* amorphous InGaZnO4 (a-InGaZnO4), In atom (bonded to 5 O at 2.10 to 2.27 Å), pristine, quenched model 3: LAK on r2SCAN geometries (remark: such values missed their lab check, which had only other elements; a learned potential made the glass) C_Q(¹¹⁵In) 91 MHz
* +2 charge state of the peroxide created when holes self-trap in amorphous Ga2O3, within a few Å of an O site at the valence band maximum, originally coordinated to three Ga atoms at 1.80, 1.87 and 2.13 Å, Fermi level at the CBM, referenced to the defect-free film: HISS (remark: a learned potential made the glass; not checked against measurements, and a related check on crystals missed; one site in one model) E^f (q = +2) 6.34 eV
* GaP (F-43m), substitutional Y solute on the Ga site at a coherent (111) twin boundary, rotation twin, charge state 0, relative to the same site in the bulk: HSE06 on r2SCAN geometries (VASP) (remark: not checked against measurements) E_site (hexagonal stacking, 1.2 Å from the fault midplane toward the anion face) -0.057 eV, site energy ΔE in a cubic stacking environment, 2.0 Å from the centre of the planar defect towards the cation-terminated face -0.116 eV
* gas-phase dissociation B(OiPr)2 → B(OiPr) + OiPr: B2GP-PLYP-D3(BJ)//ωB97X-D3(BJ) (remark: not checked against measurements) D_0 3.76 eV
* a-InGaZnO (In:Ga:Zn = 3:1:2), O atom (bonded to 2 In and 1 Ga; 3.38 Å from the defect) at interstitial H (charge -1; as a hydroxyl; nearest metals Zn at 2.5 Å, Ga at 2.9 Å, In at 2.9 Å, Ga at 2.9 Å and In at 3.0 Å): LAK on r2SCAN geometries (remark: such values missed their lab check; a learned potential made the glass; it may ionize in a larger cell; metals trap two of the electrons, and in HSE06 such forms are almost never as stable as charge +1) C_Q (e²qQ/h) of ¹⁷O 5.31 MHz
* Cl atom loss from gaseous RuHCl to form RuH: CCSD(T)//ωB97X-D3(BJ) (remark: not checked against measurements; a ground state's spin is unsure) D_0 3.54 eV
* Mo-terminated A15 Mo3Al(001) / 8.2 F atoms per nm² / AlMo2-terminated A15 Mo3Al(001) junction, written bottom/top, parallel close-packed rows: PBEsol (remark: the same calculation in r2SCAN missed its lab check; an idealized interface; a lower structure may exist) work of separation at the weakest cut 2.22 J/m²
* gas-phase reaction NbH(NMe2)4 → Nb(NMe2)3 + HNMe2: transition-state theory on ωB97M-V//PBE0-D3(BJ) (remark: not checked against measurements; the saddle lies below the separated products; the products need a change of spin) log10 of the high-pressure-limit unimolecular rate constant k∞ in s⁻¹ at 200 °C -4.0, log10 of the high-pressure-limit unimolecular rate constant k∞ in s⁻¹ at 300 °C -1.0, log10 of the high-pressure-limit unimolecular rate constant k∞ in s⁻¹ at 400 °C 1.1
* cluster of 6 In atoms on a WSe2 monolayer, unreacted adsorbed state: r2SCAN+rVV10 (remark: this method missed its lab check) energy of the heaped or upright form less the flat-lying form -0.12 eV
* cyclo-C(CHC)CHCHCHCHCH_ads at the Ru(0001) surface: RPBE//rev-vdW-DF2 (remark: the same calculation in rev-vdW-DF2 missed its lab check) formation energy ΔEf with respect to gaseous CH4 and H2 9.05 eV
* gaseous Mg(SiH3)2, name: bis(silyl)magnesium: PBE0-D3(BJ)//ωB97X-D3(BJ) (remark: not checked against measurements) vertical IE 8.30 eV, adiabatic ionization energy 7.81 eV, vertical electron affinity 0.22 eV, AEA 0.89 eV, vertical electron detachment energy of the anion 1.46 eV
* HfO2 on In2O3 (both amorphous), O atom (bonded to 2 In at 2.09 to 2.10 Å and 1 Hf at 2.16 Å; 4.0 Å from the defect's centre; 1.4 Å into the amorphous In2O3 from the interface) at an O vacancy with added 2 F (charge 0; 0.8 Å into the amorphous In2O3 from the interface) in a stack: HSE06 ΔSCF (remark: atoms' shifts narrowly missed their lab check; one small model of the interface) O 1s core-electron binding energy shift (ΔCEBE), zeroed at the interior average of the amorphous In2O3 film without the defect -0.04 eV
* Si(100)-(2×1), with one OH and one H on each dimer, and every OH on the same side of the row, O atom (in MoO2; bonded to Mo; one of 2 alike) of the adsorbed product of the step O-H* + O-MoO2Cl* → (O)2MoO2* + HCl (earlier: MoO2Cl2 binds at O-H and loses Cl as HCl), coverage 0.85 per nm²: r2SCAN ΔSCF on r2SCAN+rVV10 geometries (remark: not checked against measurements; the product may have lower forms) ΔBE_initial(O 1s) vs. O bonded to Mo in MoO2Cl2(g) -1.42 eV
* 4-layer stack of InSe in AbbA BccB CbbC AccA stacking, bottom-up stacking notation, uppercase anions: LDA (remark: not checked against measurements) atom-averaged electrostatic potential of layer 2 minus that of layer 1 (counting from the bottom) 1.7 mV, atom-averaged electrostatic potential of layer 3 minus that of layer 2 (counting from the bottom) 0.0 mV, atom-averaged electrostatic potential of layer 4 minus that of layer 3 (counting from the bottom) -1.7 mV
* a-InGaZnO (In:Ga:Zn = 1:3:2), O atom (bonded to 1 Ga and 2 Zn; 3.28 Å from the defect) at interstitial H (charge +1; as a hydroxyl; nearest metals Zn at 2.4 Å, In at 2.4 Å, Zn at 2.5 Å, Zn at 2.7 Å and Zn at 2.7 Å): LAK on r2SCAN geometries (remark: such values missed their lab check; a learned potential made the glass) C_Q (e²qQ/h) of ¹⁷O 3.96 MHz
* gaseous TaCl(NMe2), name: chloro(dimethylamido)tantalum: ωB97X-D3(BJ) (remark: a ground state's spin is unsure) Hirshfeld atomic charge of Ta 0.25 e, Hirshfeld atomic charge of Cl -0.20 e, partial charge of the N(CH₃)₂ ligand by Hirshfeld partitioning -0.05 e, spin population (Hirshfeld) of the tantalum atom 0.96, spin population (Hirshfeld) of the chlorine atom 0.01, Hirshfeld spin density on the NMe2 ligand 0.02
* Hf-doped InGaZnO4 (R3m, 25% of Zn sites substituted, 3.1×10²¹ cm⁻³), layered Ga/Zn ordering, periodically repeated neutral impurities, r2SCAN lattice of the pure host crystal, spin-orbit coupling not included: HSE06 on r2SCAN geometries (remark: not checked against measurements) EF relative to the CB edge (undoped host, equal number of excess electrons, jellium countercharge) 2.959 eV
* amorphous In-Ga-Zn oxide (In:Ga:Zn = 3:2:1), O atom (bonded to 2 Ga and 1 Zn; 3.29 Å from the defect) at interstitial H (charge -1; as a hydroxyl; nearest metals Zn at 2.6 Å, Ga at 2.6 Å, In at 2.8 Å, Ga at 2.9 Å and Zn at 3.3 Å): r2SCAN (remark: such values missed their lab check; a learned potential made the glass; metals trap two of the electrons, and in HSE06 such forms are almost never as stable as charge +1; includes a lasting rearrangement of the glass) C_Q (e²qQ/h) of ¹⁷O -4.27 MHz, η (EFG) 0.84
* (101) face of alpha-cristobalite SiO2 carrying 4.9 hydroxyls per square nanometre as single silanols, C atom (in C2H6AlO3; bonded to 2 H, O and Al) of the adsorbed product of the step O-AlMe2* + O3 → O-AlMe(CH2-OOOH)* (earlier: AlMe3 monomer binds at O-H and loses Me as CH4), areal coverage of 0.61 per square nanometer: r2SCAN ΔSCF on r2SCAN+rVV10 geometries (remark: not checked against measurements; the product may have lower forms) chemical shift of the carbon 1s binding energy relative to carbon bound to 3 H and Al in vapour-phase trimethylaluminium 1.24 eV, initial-state contribution to the C 1s core-level shift relative to C bonded to 3 H and Al in gas-phase AlMe3 2.04 eV, final-state (screening) part of the C 1s shift (relative to C bonded to 3 H and Al in gaseous AlMe3) -0.80 eV
* amorphous HfO2 with 6.7 OH per nm², HfCl4 adsorbed on a full inhibitor layer of aniline (bound by aniline + OH* → C6H6N* + H2O; 4.2 per nm²), 1.19 nm² cell: r2SCAN+rVV10 (remark: not checked against measurements; one patch of a glass that a learned potential made) non-dissociative adsorption energy (negative if bound) -0.61 eV
* borophosphosilicate glass with three B and two P to 14 Si (modelled as Si28B6P4O75), one Ne atom, at one cell's bottleneck, in a ring of 5 Si, 1 B, 1 P and 7 O atoms, centred 2.04 Å from the nearest atom of the undisturbed glass, closest contact Ne to O 2.45 Å: rev-vdW-DF2 on r2SCAN+rVV10 geometries (remark: not checked against measurements; the glass is a bond-switching model; the top is approximate, as no saddle converged) bottleneck energy of the easiest permeation path through the glass, relative to the permeant in vacuum 0.38 eV, migration barrier from the lowest-energy site to the highest saddle point on the most favorable path through the glass 0.49 eV
* wurtzite CoO(0001) with 5.7 bridging OH per nm² (a model of cobalt's native oxide), reaction O-H* + HfCl4 → O-HfCl3* + HCl at a full inhibitor layer of acetylacetone (enol) (bound by Hacac + OH* → C5H7O2* + H2O; 2.8 per nm²), 1.40 nm² cell, gas at 10 Pa: transition-state theory on optB88-vdW//r2SCAN+rVV10 (remark: not checked against measurements; from a constrained structure, not a true saddle; the products lie above the transition state; this method nearly closes the oxide's gap; with estimated vibrations) Arrhenius activation energy of the reaction from the adsorbed state at 250 °C 0.67 eV, log k (base 10, k in s⁻¹) for the surface reaction from the adsorbed state at 250 °C 6.6, log10 of the probability of reaction per gas-surface collision at 250 °C 0.0
* Ta2N (P-31m), gold diffusion by exchange with a vacancy, substituting for Ta, as a complex with a vacant Ta site: RPBE on r2SCAN geometries (remark: not checked against measurements; activation energies built on it missed their lab check) activation energy for migration within the (001) plane 3.97 eV, upper limit on the migration energy for diffusion in all three dimensions 4.02 eV, highest transition-state energy among the impurity hops, referenced to the ground-state impurity–vacancy complex 1.87 eV
* Cu(111) (clean) vs. a-SiO2 (4.1 OH nm⁻²), initial uptake of trichloro(cyclopentadienyl)hafnium after the inhibitor acetylacetone (enol) (100 Pa; a full layer wherever it stays), partial pressure of the precursor: 10 Pa: transition-state theory on optB88-vdW//r2SCAN+rVV10 (no better than guessing on published processes) (remark: r2SCAN+rVV10 missed its lab check on sticking probabilities; first steps on ideal surfaces, not a film's selectivity; one patch of a glass that a learned potential made; the limits are for a further step that takes 1 s or no time; the slab has a lower form; this approach missed its lab check on selectivity; uptake on Cu(111) is rough; uptake on SiO2 may be too low) lower limit of log10 of the uptake-rate ratio Cu(111)/SiO2 at 150 °C -8.7, lower limit of log10 of the uptake-rate ratio Cu(111)/SiO2 at 250 °C -9.6, lower limit of log10 of the uptake-rate ratio Cu(111)/SiO2 at 350 °C -9.9, upper bound for the uptake rate on Cu(111) relative to that on SiO2, as log10, at 150 °C 0.1, upper bound for the uptake rate on Cu(111) relative to that on SiO2, as log10, at 250 °C 0.7, upper bound for the uptake rate on Cu(111) relative to that on SiO2, as log10, at 350 °C 1.0
* a-InGaZnO (In:Ga:Zn = 10:1:1), O atom (bonded to 3 In; to 4 In without the defect; 2.74 Å from the defect) at interstitial H (charge -1; as a hydroxyl; nearest metals In at 2.4 Å, In at 2.5 Å, In at 2.6 Å, In at 2.9 Å and In at 3.1 Å): LAK on r2SCAN geometries (remark: such values missed their lab check; a learned potential made the glass; it may ionize in a larger cell; metals trap two of the electrons, and in HSE06 such forms are almost never as stable as charge +1) C_Q (e²qQ/h) of ¹⁷O -2.86 MHz
* a-InGaZnO (In:Ga:Zn = 5:1:6), In atom (bonded to 5 O; 3.57 Å from the defect) at an O vacancy (charge +2; the missing O was bonded to 1 In and 3 Zn; nearest metals Zn at 2.0 Å, In at 2.3 Å, Zn at 2.4 Å, Zn at 2.5 Å and In at 3.6 Å): r2SCAN (remark: such values missed their lab check, which had only other elements; a learned potential made the glass) C_Q(¹¹⁵In) -75 MHz, η (EFG) 0.83
* an isolated pair of neutral Ge and Pd atoms, lowest electronic state found, classical scattering by the repulsive part of the potential, by centre-of-mass energy: scalar-relativistic ωB97M-V (remark: not checked against measurements) elastic momentum-transfer cross section Qm at 100 eV 4.37 Å², elastic momentum-transfer cross section Qm at 300 eV 2.83 Å², elastic momentum-transfer cross section Qm at 1000 eV 1.53 Å², elastic momentum-transfer cross section Qm at 3000 eV 0.818 Å²
* ZrN (Fm-3m), under [100] uniaxial tensile stress: RPBE (remark: past the first instability in r2SCAN) true stress σ at a tensile strain of 10% 25.2 GPa, true stress σ at a tensile strain of 12.5% 25.4 GPa, true stress σ at a tensile strain of 15% 24.6 GPa
* H–I pair (neutral atoms, isolated), lowest state found, classical two-body scattering using the repulsive portion of V(R), COM collision energy: scalar-relativistic Hartree-Fock (remark: not checked against measurements) elastic momentum-transfer cross section Qm at 100 eV 1.24 Å², elastic momentum-transfer cross section Qm at 300 eV 0.572 Å², elastic momentum-transfer cross section Qm at 1000 eV 0.211 Å², elastic momentum-transfer cross section Qm at 3000 eV 0.0682 Å²
* gas-phase dissociative electron attachment e⁻ + SiH2(NMe2)2 → SiH2(NMe2) + NMe2⁻: PBE0-D3(BJ)//ωB97X-D3(BJ) (remark: not checked against measurements) thermodynamic energy threshold E_thr at 0 K 3.34 eV
* Ge (Fd-3m), Ge interstitial at the 90° Shockley partial dislocation, Burgers vector 1/6⟨112⟩, line along ⟨110⟩, glide plane (111), core structure: glide set, with the double-period reconstruction, one defect per 16.1 Å of line: r2SCAN (remark: not checked against measurements) 0/-1 charge-state transition energy at the dislocation core, referenced to the bulk valence band edge 0.21 eV, +2/0 charge-state transition energy in the bulk crystal, away from the dislocation, referenced to the bulk valence band edge 0.17 eV
* W(110) (clean surface), reaction [S]* + AlCl3 → Cl* + [S]AlCl2* at a full inhibitor layer of butanethiol (bound by BuSH → C4H9* + S* + ½ H2; 2.7 per nm²), surface cell area 1.48 nm²: optB88-vdW//r2SCAN+rVV10 (remark: not checked against measurements) reaction energy before product desorption, relative to the separated reactants -0.88 eV, reaction energy to the fully separated products, referenced to the separated reactants 3.65 eV